Computed values

- PbGeSi8 (space group Cm): GFN1-xTB (tight binding) density of states within about 0.4 eV of the Fermi energy 0.205 states/eV per atom